| Formula | Case | Method | Remark | Result |
|---|---|---|---|---|
| P42/nmc-phase Hf0.5Zr0.5O2 (tetragonal) | clamped to the polar phase's (011) plane at -3% biaxial strain, in its own lowest orientation, one quasi-random Hf16Zr16O64 cell | r2SCAN+rVV10 | the tetragonal cell is distorted, and is tetragonal only on average | mean net Bader charge of Hf 2.72 e; mean net Bader charge of Zr 2.69 e; mean net Bader charge of O -1.35 e |
| HfO2 in the monoclinic P21/c phase | clamped to the polar phase's (001) plane at +3% biaxial strain, in its own lowest orientation | r2SCAN+rVV10 | - | mean net Bader charge of Hf 2.73 e; mean net Bader charge of O -1.36 e |